{"formula": "zinc blende GaN with Mg on 6.25% of the cation sites and W on 2.08% of the cation sites", "case": "stress-free, one quasi-random Ga44Mg3WN48 cell", "xc": "r2SCAN+rVV10", "remark": "the same calculation in HSE06 missed its lab check", "calculated band gap (counting any defect levels) [eV]": 2.05}
{"formula": "perovskite SrZrO3 with 1 Ca substituting for Zr and 1 O vacancy per 8 formula units", "case": "lowest-energy configuration found, zero stress, space group P1", "xc": "HSE06 on r2SCAN+rVV10 geometries", "remark": "not checked against measurements", "calculated band gap [eV]": 4.25}
{"formula": "antipolar orthorhombic (Pbca) Hf0.5Zr0.5O2", "case": "clamped to the polar phase's (101) plane at +2% biaxial strain, in its own lowest orientation, one quasi-random Hf16Zr16O64 cell", "xc": "GGA-PBEsol", "remark": "not checked against measurements", "calculated band gap [eV]": 3.82}
{"formula": "tetragonal (P42/nmc) Hf0.5Zr0.5O2 with C on 3.12% of the anion sites and compensating vacancies on 3.12% of the O sites", "case": "stress-free, one quasi-random Hf16Zr16C2O60 cell", "xc": "HSE06 on r2SCAN+rVV10 geometries", "remark": "not checked against measurements", "calculated band gap (counting any defect levels) [eV]": 3.95}
{"formula": "non-polar orthorhombic (Pbcn) Hf0.5Zr0.5O2 with Ta on 12.5% of the cation sites and N on 6.25% of the anion sites", "case": "stress-free, one quasi-random Hf14Zr14Ta4O60N4 cell", "xc": "GGA-PBEsol", "remark": "not checked against measurements", "calculated band gap (counting any defect levels) [eV]": 3.54}
{"formula": "ZrO2:La,Cl (Pbcn, La cation fraction 6.25%, Cl anion fraction 3.12%)", "case": "stress-free, Zr30La2O62Cl2 SQS supercell, one configuration", "xc": "HSE06 on r2SCAN+rVV10 geometries", "remark": "not checked against measurements", "calculated band gap (counting any defect levels) [eV]": 5.61}
{"formula": "perovskite-type CaTiO3 in which strontium replaces 4 of the calcium atoms and hafnium replaces 4 of the titanium atoms in 8 formula units", "case": "space group P1, single quasi-random configuration, relaxed stress-free cell", "xc": "DD-PBE0 on r2SCAN+rVV10 geometries", "remark": "not checked against measurements", "calculated band gap [eV]": 4.52}
{"formula": "Hf0.5Zr0.5O2:Mg (Pca2₁, 6.25% cation-site substitution, 3.12% of O sites vacant for charge balance)", "case": "film constrained in plane to the (111) net of the polar phase, biaxially strained by 0%, own lowest-energy orientation, alloy modeled by one Hf15Zr15Mg2O62 SQS", "xc": "HSE06 on r2SCAN+rVV10 geometries", "remark": "not checked against measurements", "calculated band gap (counting any defect levels) [eV]": 5.38}
{"formula": "R-type (parallel) bilayer GaSe with the stacking sequence AbbA BccB", "case": "layers pressed together at 1 GPa, registry given from bottom to top, anions as capital letters", "xc": "HSE06 on r2SCAN+rVV10 geometries", "remark": "not checked against measurements", "calculated band gap [eV]": 2.38}
{"formula": "Hf0.5Zr0.5O2:(Y,F) in the polar Pca2₁ phase, 3.12% cation-site Y and 1.56% anion-site F", "case": "stress-free, Zr16Hf15YO63F SQS supercell, one configuration", "xc": "HSE06 on r2SCAN+rVV10 geometries", "remark": "not checked against measurements", "calculated band gap (counting any defect levels) [eV]": 5.70}
{"formula": "antipolar orthorhombic Pbca Hf0.25Zr0.75O2 with a gadolinium cation fraction of 6.25% and a compensating oxygen-vacancy concentration of 1.56% of O sites", "case": "stress-free, Zr23Hf7Gd2O63 SQS supercell, one configuration", "xc": "DFT-LDA", "remark": "not checked against measurements; 4f levels left out", "calculated band gap (counting any defect levels) [eV]": 3.47}
{"formula": "monoclinic (P21/c) HfO2 with La on 12.5% of the cation sites and compensating vacancies on 3.12% of the O sites, with the dopants filling adjacent cation planes in turn, normal to the polar phase's c axis", "case": "stress-free, Hf28La4O62 cell", "xc": "DFT-LDA", "remark": "not checked against measurements", "calculated band gap (counting any defect levels) [eV]": 3.97}
{"formula": "layered hexagonal (held flat) Al0.67Sc0.33N with Mg on 4.17% of the cation sites and Si on 4.17% of the cation sites", "case": "stress-free, one quasi-random Al28Sc16Si2Mg2N48 cell", "xc": "DFT-LDA", "remark": "the same calculation in HSE06 missed its lab check", "calculated band gap (counting any defect levels) [eV]": 1.53}
{"formula": "bilayer of α-In2Se3-type Ga2Te3 (fourfold side down) on α-In2Se3-type Ga2Te3 (fourfold side up) in AcBbA BaAcB stacking", "case": "registry given bottom first, anions in caps", "xc": "optB86b-vdW", "remark": "not checked against measurements; rough, as the gap is nearly or fully closed; a layer's own planes slip at some shifts, so it may keep its form only by symmetry", "calculated band gap [eV]": 0.12}
{"formula": "Fe-substituted AlN in the zinc blende structure, with a Fe cation site fraction of 8.33%", "case": "stress-free, Al44Fe4N48 SQS supercell, one configuration", "xc": "GGA-PBEsol", "remark": "the same calculation in HSE06 missed its lab check", "calculated band gap (counting any defect levels) [eV]": 0.19}
{"formula": "Hf0.5Zr0.5O2:N in the monoclinic P21/c phase, N on 3.12% of the anion sublattice, compensating V_O on 1.56% of sites", "case": "film constrained in plane to the (111) net of the polar phase, biaxially strained by +2%, own lowest-energy orientation, alloy modeled by one Hf16Zr16O61N2 SQS", "xc": "DFT-LDA", "remark": "not checked against measurements", "calculated band gap (counting any defect levels) [eV]": 3.26}
{"formula": "AlN in the flat-layer P6_3/mmc-type hexagonal structure (planarity imposed), with Li on 2.08% and Hf on 4.17% of cation sites", "case": "stress-free, Al45Hf2LiN48 SQS supercell, one configuration", "xc": "HSE06 on r2SCAN+rVV10 geometries", "remark": "this method missed its lab check", "calculated band gap (counting any defect levels) [eV]": 4.44}
{"formula": "o-Hf0.5Zr0.5O2 (Pca2_1) anion-doped with Se on 6.25% of the anion sublattice", "case": "stress-free, Hf16Zr16O60Se4 SQS supercell, one configuration", "xc": "HSE06 on r2SCAN+rVV10 geometries", "remark": "not checked against measurements", "calculated band gap (counting any defect levels) [eV]": 2.87}
{"formula": "bilayer of GaSe-type Ga2SeTe (Te-Ga-Ga-Se from the bottom) on ZrSe2 in AbC BaaB stacking", "case": "stacking written from the bottom layer up, anion sites capitalized, lattice mismatch fully accommodated by strain", "xc": "rev-vdW-DF2", "remark": "not checked against measurements; rough, as the gap is nearly or fully closed; a negative gap means that bands overlap", "calculated band gap [eV]": -0.02}
{"formula": "(Na, In)-codoped ZnO in the rocksalt structure (8.33% and 8.33% of cation sites, respectively)", "case": "stress-free, Zn40Na4In4O48 SQS supercell, one configuration", "xc": "HSE06 on r2SCAN+rVV10 geometries", "remark": "this method missed its lab check", "calculated band gap (counting any defect levels) [eV]": 2.63}
{"formula": "HfO2:Gd (Pca2₁, 6.25% cation-site substitution, 1.56% of O sites vacant for charge balance)", "case": "film orientation (111), biaxial strain -3%, one Hf30Gd2O63 SQS, switching path: uniform, polar ↔ spacer layer swap", "xc": "HSE06 on r2SCAN+rVV10 geometries", "remark": "4f levels left out", "calculated band gap (at the transition state) [eV]": 5.14}
{"formula": "Be+Zr co-substituted AlN in the zinc blende structure (cation site fractions: Be 16.7%, Zr 16.7%)", "case": "stress-free, Al32Be8Zr8N48 SQS supercell, one configuration", "xc": "GGA-PBEsol", "remark": "the same calculation in HSE06 missed its lab check", "calculated band gap (counting any defect levels) [eV]": 2.32}
{"formula": "antipolar orthorhombic Pbca ZrO2 with a beryllium cation fraction of 3.12% and a compensating oxygen-vacancy concentration of 1.56% of O sites", "case": "film constrained in plane to the (001) net of the polar phase, biaxially strained by 0%, own lowest-energy orientation, alloy modeled by one Zr31BeO63 SQS", "xc": "HSE06 on r2SCAN+rVV10 geometries", "remark": "not checked against measurements", "calculated band gap (counting any defect levels) [eV]": 5.34}
{"formula": "tetragonal-phase HfO2 (P42/nmc) with substitutional carbon on 3.12% of the anion sublattice and 3.12% of oxygen sites left empty as compensating vacancies", "case": "no applied stress or strain, modeled with a Hf32C2O60 cell", "xc": "GGA-PBEsol", "remark": "not checked against measurements; the tetragonal cell is distorted, and is tetragonal only on average", "calculated band gap (counting any defect levels) [eV]": 2.53}
{"formula": "Ca-Nb co-doped wurtzite GaN with 8.33% Ca and 4.17% Nb on the cation sites", "case": "cell relaxed to zero stress, single Ga42Ca4Nb2N48 SQS, all units switched together via the layered hexagonal phase", "xc": "HSE06 on r2SCAN+rVV10 geometries", "calculated band gap (at the transition state) [eV]": 2.52}
{"formula": "zinc blende Al0.75Sc0.25N with As on 8.33% of the anion sites", "case": "stress-free, one quasi-random Al36Sc12N44As4 cell", "xc": "HSE06 on r2SCAN+rVV10 geometries", "remark": "this method missed its lab check", "calculated band gap (counting any defect levels) [eV]": 2.46}
{"formula": "Y,Ti-codoped polar orthorhombic (Pca2_1) HfO2 with Y on 12.5% and Ti on 6.25% of the cation sites and compensating vacancies on 3.12% of the O sites", "case": "mechanically free, single SQS configuration Hf26Y4Ti2O62, uniform polarization flip, spacer layers turn polar and polar layers turn into spacers", "xc": "HSE06 on r2SCAN+rVV10 geometries", "remark": "the polar phase is strongly distorted", "calculated band gap (at the transition state) [eV]": 4.62}
{"formula": "germanium and tin co-doped ZrO2, monoclinic P21/c polymorph, 3.12% and 3.12% of cation sites respectively", "case": "stress-free, Zr30GeSnO64 SQS supercell, one configuration", "xc": "HSE06 on r2SCAN+rVV10 geometries", "remark": "not checked against measurements", "calculated band gap (counting any defect levels) [eV]": 5.03}
{"formula": "wurtzite AlN with silicon substituted on 6.25% of cation sites and a compensating cation-vacancy concentration of 2.08% of cation sites", "case": "(0001) film, -2% epitaxial strain, one Al44Si3N48 SQS supercell", "xc": "DFT-LDA", "remark": "the same calculation in HSE06 missed its lab check", "calculated band gap (counting any defect levels) [eV]": 2.94}
{"formula": "Mg+Hf co-substituted Al0.75Sc0.25N in the zinc blende structure (cation site fractions: Mg 8.33%, Hf 8.33%)", "case": "stress-free, Al28Sc12Hf4Mg4N48 SQS supercell, one configuration", "xc": "HSE06 on r2SCAN+rVV10 geometries", "remark": "this method missed its lab check", "calculated band gap (counting any defect levels) [eV]": 3.28}
{"formula": "antipolar orthorhombic Pbca HfO2 with an yttrium cation fraction of 6.25% and a compensating oxygen-vacancy concentration of 1.56% of O sites", "case": "film constrained in plane to the (001) net of the polar phase, biaxially strained by +2%, own lowest-energy orientation, alloy modeled by one Hf30Y2O63 SQS", "xc": "HSE06 on r2SCAN+rVV10 geometries", "remark": "not checked against measurements", "calculated band gap (counting any defect levels) [eV]": 5.47}
{"formula": "polar orthorhombic ZrO2 (space group 29) with a cation-site Ce fraction of 12.5%", "case": "(001) film, -2% biaxial strain, Zr28Ce4O64 SQS cell, homogeneous polarization switching via Pbcm with O crossing the cation planes", "xc": "HSE06 on r2SCAN+rVV10 geometries", "calculated band gap (at the transition state) [eV]": 3.92}